Calculated properties

VMnFeAl (space group F-43m), (110) surface plane, t<sub>film</sub> = 4.0 Å / vdW-DF2 (remark: doubtful: it includes the strain energy of another functional's geometry) / surface energy 1.81 J/m²
Lu<sub>4</sub>Zr<sub>3</sub>O<sub>12</sub> (space group P-1) / r2SCAN+D3(BJ)-ATM / theoretical widest gap near the Fermi level 4.657 eV / theoretical gap between filled and empty levels 4.657 eV
Sn<sub>3</sub>ZnO<sub>4</sub> (space group Amm2), nanosheet, 1-layer / r²SCAN (remark: doubtful) / electron effective mass 0.92 electron masses
Hf6NbC4N3 (space group Cm), neutral Hf vacancy (site 4 of 6), 42-atom cell / r²SCAN / mean outward shift of the defect site's first shell of neighbours 0.119 Å / largest shift of a host atom 0.121 Å